Relaxed structures from a DFT study of the gas-phase ligand exchange ZrCl4 + In(CH3)3 → Zr(CH3)Cl3 + In(CH3)2Cl

They can include metastable forms and fragments. Learned potentials proposed many of the starting structures.

The products' complex (3 C, 4 Cl, 9 H, 1 In and 1 Zr atoms, singlet), relaxed in ωB97X-D3(BJ):
18
pbc="F F F"
Zr 0.954 2.052 -0.269
Cl 0.502 0.248 -1.969
Cl -1.238 1.147 0.733
Cl 0.178 4.215 0.147
Cl 2.873 2.581 -1.514
In -1.111 -1.105 -0.462
C 0.244 -2.21 0.734
H -0.143 -3.211 0.973
H 0.423 -1.665 1.672
H 1.199 -2.319 0.199
C 2.011 1.311 1.48
H 2.949 1.867 1.635
H 2.266 0.252 1.291
H 1.391 1.369 2.389
C -2.887 -1.136 -1.606
H -2.837 -1.904 -2.392
H -3.017 -0.15 -2.076
H -3.756 -1.342 -0.964

The reactants' complex (3 C, 4 Cl, 9 H, 1 In and 1 Zr atoms, singlet), relaxed in ωB97X-D3(BJ):
18
pbc="F F F"
Zr -1.374 1.545 0.191
Cl 0.823 1.741 1.393
Cl -2.9 0.428 -1.207
Cl -1.287 3.665 -0.783
Cl -2.696 2.058 2.046
In 0.725 -0.495 0.076
C -1.125 -0.988 1.165
H -0.699 -1.343 2.117
H -1.993 -0.383 1.475
H -1.553 -1.844 0.621
C 0.328 0.668 -1.751
H 1.35 0.993 -2
H -0.005 -0.075 -2.493
H -0.287 1.562 -1.947
C 2.442 -1.717 0.249
H 3.294 -1.259 -0.272
H 2.253 -2.708 -0.189
H 2.703 -1.849 1.309

The reactants' complex (3 C, 4 Cl, 9 H, 1 In and 1 Zr atoms, singlet), relaxed in ωB97X-D3(BJ):
18
pbc="F F F"
Zr -1.023 0.643 1.688
Cl -0.342 2.239 3.25
Cl -3.332 0.825 1.981
Cl -0.547 -1.372 2.803
Cl -0.902 2.179 -0.297
In 0.358 -0.034 -0.805
C -1.494 -1.127 -0.331
H -2.269 -0.98 0.44
H -2.041 -0.998 -1.278
H -1.187 -2.179 -0.232
C 1.59 0.326 0.985
H 2.105 -0.629 1.172
H 1.355 0.726 1.985
H 2.313 1.051 0.577
C 1.235 -0.151 -2.726
H 1.756 -1.112 -2.85
H 0.462 -0.068 -3.503
H 1.964 0.661 -2.86
